DFT results

Calculations on the (110) ZrAu2Al surface [Fm-3m, cubic] (d_slab = 4.6 Å) with r2SCAN+SOC yield a N(E) within ~0.2 eV of EF of 0.756 states/eV per atom. With PBEsol+DMFT, we obtain for a slab cut parallel to the (11-20) plane of LaCrAs2 (roughly 8 angstroms thick, using the ordered phase's crystallographic axes, outermost lanthanum atoms replaced by praseodymium) a largest paramagnetic-state d-shell local moment at long times of 3.693 Bohr magnetons and a maximum short-time (τ = 0) d-shell moment of 3.881 Bohr magnetons. With HSE06 hybrid DFT, we obtain for the (010) SrAgBiSe3 surface [P2_1/m, monoclinic] (d_slab = 6.3 Å) a theoretical smallest direct gap of 1.639 eV. Calculations on the (001) TiMoSi4 surface [C2/m, monoclinic] (d_slab = 21.2 Å) with r2SCAN meta-GGA yield a N(E) within ~0.2 eV of EF of 0.469 states/eV per atom. Calculations on As substituting for Ge in A15 V3Ge [Pm-3n] (1 in 8) with r2SCAN+SOC yield a N(E) within ~0.4 eV of EF of 1.150 states/eV per atom. With HSE06 hybrid DFT, we obtain for RhCu5Al6 [Cmmm, orthorhombic] a N(E) within ~0.4 eV of EF of 0.143 states/eV per atom. Calculations on Ca substituting for Hg (CaHg) in coloradoite (HgTe) (1 out of 16) with r2SCAN meta-GGA yield a cell parameter a of 6.608 Å, a mean distance between the dopant and its 4 nearest neighbours of 3.039 Å and a lattice volume change on a per-atom basis of 1.528 %. Calculations on a neutral missing Ge atom (VGe) (site 7 of 10) in SnGe5 [P3m1, trigonal] (simulation box of 48 atoms) with r2SCAN meta-GGA yield a mean outward NN displacement Δr around the defect of -0.050 Å and a largest atomic shift in the host crystal of 0.384 Å. With BEEF-vdW, we obtain for ordered CoNiGe0.5Si1.5 [Fmm2, orthorhombic] a theoretical band gap Eg of 0.00 eV. With r2SCAN meta-GGA, we obtain for a 2D sheet of Sn2O3 a VBM depth below vacuum of 5.62 eV. Calculations on the (100) ordered MgSn0.5Si0.5P2 surface [I-4, tetragonal] (d_slab = 8.7 Å) with r2SCAN+rVV10 yield an electron affinity (EA) of 3.81 eV. With r2SCAN+SOC, we obtain for Sr4CaAl9 [R-3m, rhombohedral] a N(E) within ~0.4 eV of EF of 0.409 states/eV per atom. With GGA-PBEsol, we obtain for ordered Ti4Al2.5Ga0.5 [Immm, orthorhombic] a compression modulus of 124 GPa. With vdW-DF, we obtain for Zr substituting for La (ZrLa) in La3HfBi5 [P6_3/mcm, hexagonal] (1 out of 12) (remark: doubtful: it includes the strain energy of another functional's geometry) an energy of substitution of 2.45 eV. Calculations on the (110) ZrTi2Mn surface [P4/mmm, tetragonal] (d_slab = 8.5 Å) with HSE06 hybrid DFT yield a N(E) within ~0.2 eV of EF of 0.729 states/eV per atom. Calculations on SnB2O3F2 [P31m] with r2SCAN+rVV10 yield an elastic tensor component C13 of 23.08 GPa, an elastic tensor component C33 of 72.17 GPa, an elastic tensor component C44 of 38.40 GPa and a Hill-averaged Poisson ratio of 0.192.